Calculated properties

1. orthorhombic CdHg2Zn2Te5 [Imm2]: DFT (PBEsol) (remark: doubtful: the gap is so narrow that the bands may be crossed or inverted) calculated Eg (direct) 0.101 eV
2. monoclinic Mg2Cd3SeTe4 [Cm], under uniaxial strain of +3% in the [010] direction, other dimensions fixed: PBE0@PBE calculated Eg (direct) 2.403 eV
3. orthorhombic FeTeSe [Pmn21]: GLLB-SC calculated Eg (direct) 1.028 eV
4. tetragonal hafnium germanate [P-421m]: PBE0 calculated Eg (direct) 4.799 eV
5. wurtzite gallium(III) nitride, biaxially strained by +0.5% in the (0001) plane: r2SCAN meta-GGA calculated Eg (direct) 2.258 eV [lab value: unstrained GaN (wurtzite, P63mc): band gap = 3.45 eV (298 K)]
6. 6H-silicon carbide: LAK calculated Eg (direct) 4.021 eV [lab value: SiC (3C, F-43m): smallest direct gap = 6.0 eV (298 K)]
7. orthorhombic PbCd4Se5 [Imm2], biaxially strained by -0.75% in the (010) plane: HSE06@PBE calculated Eg (direct) 1.991 eV
8. defect chalcopyrite HgAl2Se4, biaxially strained by -3% in the (110) plane: HSE06@PBE calculated Eg (direct) 2.217 eV
9. zirconium diselenide, sheet, uniaxial strain εxx = -1.2%, x ∥ shortest lattice vector: PBE0@PBE calculated Eg (direct) 2.656 eV
10. ordered PtS0.5Se1.5, sheet, both in-plane lattice constants changed by +1%: DFT (PBE) calculated Eg (direct) 1.493 eV
11. trigonal Y3Sc2InN6 [P3m1]: GW (G0W0@PBEsol) calculated Eg (direct) 1.837 eV
12. rhombohedral arsenic(III) iodide [R-3], under uniaxial strain of +1.6% in the [1-100] direction, other dimensions fixed: HSE06@PBE calculated Eg (direct) 2.887 eV
13. rutile germanium oxide, initially in the rutile phase: HSE06@PBE calculated Eg (direct) 3.168 eV [lab value: band gap = 4.68 eV (rutile)]
14. orthorhombic In2SbCl [Pmn21], -2% [010] uniaxial strain: HSE06@PBE calculated Eg (direct) 0.941 eV
15. cubic ordered Mg0.75Zn0.25O [P-43m]: HSE06@PBE calculated Eg (direct) 4.313 eV
16. trigonal ordered Ge0.625Si0.375 [P3m1], P = 6 GPa: HSE06 hybrid DFT calculated Eg (direct) 1.152 eV